Calculations on Si-II with PBE (remark: doubtful) yield an energy relative to the Pm-3m structure of -48.54 meV/atom.